Computed values

DD-r2SCAN gives Cd on Ga's site next to a vacancy of N in wurtzite GaN [P63mc] (in its lowest form at each charge) (remark: not checked against measurements) a defect relaxation volume in charge state +2 at EF = E_VBM of 14.7 Å3, a charge-state +2 relaxation volume, Fermi level pinned to the conduction band edge of 26.7 Å3, a gradient of formation energy against tensile biaxial strain, (001) plane, charge +2, p-type limit (EF at VBM) of -340 meV/%, a dE_f/dε for uniaxial stress ∥ [100] (ε > 0 in tension, q = +2, EF = E_VBM, min. over orientations) of -147 meV/% and a formation energy change per unit tensile strain under [100] uniaxial stress, highest value over orientations, q = +2, EF at the valence band maximum of -98 meV/%.
HSE06 gives the V_C–Si_C complex in 4H-SiC [P6_3mc] (most stable configuration of each charge state) (remark: not checked against measurements) a defect relaxation volume in charge state +1 at EF = E_VBM of 13.0 Å3, a charge-state +1 relaxation volume, Fermi level pinned to the conduction band edge of 13.3 Å3, a gradient of formation energy against tensile biaxial strain, (001) plane, charge +1, p-type limit (EF at VBM) of -312 meV/%, a dE_f/dε for uniaxial stress ∥ [100] (ε > 0 in tension, q = +1, EF = E_VBM, min. over orientations) of -198 meV/% and a formation energy change per unit tensile strain under [100] uniaxial stress, highest value over orientations, q = +1, EF at the valence band maximum of -11 meV/%.
HSE06 gives interstitial Ca in θ-Al2O3 [C2/m] (in the lowest form on its migration path) (remark: not checked against measurements) a defect relaxation volume in charge state +2 at EF = E_VBM of 19.0 Å3 and a charge-state +2 relaxation volume, Fermi level pinned to the conduction band edge of 33.5 Å3.
DD-r2SCAN gives the Ta_Hf–C_O complex in monoclinic HfO2 [P2_1/c] (most stable configuration of each charge state) (remark: not checked against measurements) a defect relaxation volume in charge state -2 at EF = E_VBM of 8.4 Å3 and a charge-state -2 relaxation volume, Fermi level pinned to the conduction band edge of 5.9 Å3.